DFT results

crystal & space group & theory & computed least direct gap with spin-orbit coupling [eV] \\
\hline
rhombohedral RbTl$_2$LaI$_6$ (rubidium thallium lanthanum iodide) & R3 & r2SCAN+rVV10 & 2.95 \\
trigonal Sr$_2$PoBr$_2$ & P$\bar{3}$m1 & r2SCAN+rVV10 & 2.42 \\
monoclinic SnSi$_2$S$_6$ & C2/c & r2SCAN & 2.26 \\
monoclinic Cs$_2$Pb$_3$Br$_8$ (cesium lead bromide) & C2/m & r2SCAN+rVV10 & 2.91 \\
Ga2Te2IBr & Cm & r2SCAN+rVV10 & 1.24 \\
orthorhombic SrSn$_2$Te$_3$ (strontium tin telluride) & Pmc2$_1$ & r2SCAN+rVV10 & 0.69 \\
K2TeSe3 & P21/c & r2SCAN+rVV10 & 2.03 \\
monoclinic Ag$_2$Pb$_5$Cl$_{12}$ (silver lead chloride) & C2/m & r2SCAN+rVV10 & 1.78 \\
monoclinic K$_2$PbCl$_8$ (potassium lead chloride) & C2/m & r2SCAN+rVV10 & 1.91 \\
rhombohedral PbIn$_6$Cl$_8$ (lead indium chloride) & R$\bar{3}$ & r2SCAN+rVV10 & 2.53 \\
trigonal CaPtV$_2$O$_8$ (calcium platinum vanadium oxide) & P$\bar{3}$m1 & r2SCAN & 2.24 \\
monoclinic TlAuBr$_2$Cl$_2$ & C2/c & r2SCAN+rVV10 & 1.65 \\
monoclinic NaIn$_5$I$_6$ (sodium indium iodide) & C2/m & r2SCAN+rVV10 & 1.61 \\
cubic Tl$_3$TeF & Pm$\bar{3}$m & r2SCAN+rVV10 & 0.69 \\
C4H12F10N2Th2 & P21/c & r2SCAN+rVV10 & 7.18 \\
orthorhombic LiBaScTe$_3$ (lithium barium scandium telluride) & Cmcm & r2SCAN+rVV10 & 0.98 \\
tetragonal PbHg$_2$CdF$_8$ (lead mercury cadmium fluoride) & I$\bar{4}$m2 & r2SCAN & 3.20 \\
Na5CaTaP4 & Cc & r2SCAN & 1.92 \\
monoclinic RbPb$_2$LaBr$_8$ (rubidium lead lanthanum bromide) & P2/m & r2SCAN+rVV10 & 2.77 \\
RhSbS3 & Pnma & r2SCAN & 1.13 \\
monoclinic LiHgO (lithium mercury oxide) & C2/m & r2SCAN+rVV10 & 2.22 \\
Ba3OsO7 & P4/mbm & r2SCAN & 0.41 \\
monoclinic RbYHg$_2$F$_8$ (rubidium yttrium mercury fluoride) & C2/m & r2SCAN & 3.01 \\
orthorhombic BaLaAuS$_3$ (barium lanthanum gold sulfide) & Pnma & r2SCAN+rVV10 & 2.01 \\
monoclinic AcGaHfO$_5$ (actinium gallium hafnium oxide) & C2/c & r2SCAN & 4.51 \\
monoclinic Sr$_2$ZnBiAs (strontium zinc bismuth arsenide) & P2$_1$/m & r2SCAN+rVV10 & 0.40 \\
triclinic Rb$_2$U$_3$O$_8$(SeO$_3$)$_2$ & P$\bar{1}$ & r2SCAN & 1.89 \\
HfTe6Cl6 & Pbcm & r2SCAN+rVV10 & 1.29 \\
trigonal KHgInCl$_6$ (potassium mercury indium chloride) & P$\bar{3}$1c & r2SCAN+rVV10 & 3.31 \\
rhombohedral LaAuO$_2$ (lanthanum gold oxide) & R$\bar{3}$m & r2SCAN & 2.71 \\
tetragonal AcNbON$_2$ & P4mm & r2SCAN & 0.83 \\
monoclinic Cs$_2$Hg$_2$Te$_2$S & C2/m & r2SCAN+rVV10 & 1.05 \\